Computed values

At the HSE06 level, Ca2Pd3Pt3Al4 [#65] (remark: doubtful: the cell and its end members may not have kept one structure) shows an energy relative to the composition-weighted average of CaPt3Al2 and CaPd3Al2 in their P6/mmm forms of -11.82 meV per atom.